Simulation summary

[LDA] Cr2TiGe6 (space group C222): density of states within about 0.2 eV of the Fermi level = 0.693 states/eV per atom, spin polarisation near the Fermi level = 7.93 %, largest spin moment on one atom = 0.440 μB
[PBE+D3(BJ)] AlAuSe2 (space group Pmn2_1): hole mass (harmonic mean over directions) = 0.258 m_e
[r2SCAN] Mn2PI (space group P3m1) (remark: not the ground state): density of states within about 0.2 eV of the Fermi level = 0.872 states/eV per atom, mean Fermi velocity = 1.868 10⁵ m/s, spin polarisation near the Fermi level = -65.88 %, largest spin moment on one atom = 4.167 μB
[PBEsol] Cu3MgO4 (space group Amm2): density of states within about 0.2 eV of the Fermi level = 0.932 states/eV per atom, spin polarisation near the Fermi level = -17.14 %, largest spin moment on one atom = 0.281 μB
[r2SCAN+D3(BJ)] ordered Mg2Si0.5Ge0.5 (space group P4/mmm), +3% uniaxial strain along [100]: volume = 21.3 Å³ per atom
[SevenNet-l3i5 (machine-learned potential)] MnPtSi (space group F-43m): volume = 17.0 Å³ per atom
[PBE] Ti2O3 (space group R-3m), at 1.5 GPa (remark: without LO-TO splitting): highest zone-center phonon frequency = 881 cm⁻¹ [measured: Ti2O3 (R-3c) at ambient pressure: highest zone-centre phonon 567 cm⁻¹ (298 K, Eg mode, Raman)]
[SevenNet-l3i5+D3(BJ) (machine-learned potential)] 2H-stannic sulfide (space group P-3m1): volume = 22.6 Å³ per atom